At the r2SCAN meta-GGA level, vacancy-mediated migration of Ir in TaN in No. 187 (occupying the N lattice site, associated with a missing N atom) shows a q_Bader(Ir) at the transition state of -1.80 e, a μ(Ir) at the transition state of 0 Bohr magnetons, a relaxation volume at the saddle point of 20.0 Å³, a nearest iridium-nitrogen distance at the transition state of 2.25 Å and a nearest iridium-tantalum distance at the transition state of 2.31 Å.
At the r2SCAN meta-GGA level, substitutional Ir on the Zr site in ZrB2 in No. 191 shows a q_Bader(Ir) of -0.47 e, an atomic magnetic moment of iridium of 0 Bohr magnetons, a trace of the relaxation volume tensor of -0.8 Å³ and a shortest iridium-boron distance of 2.24 Å.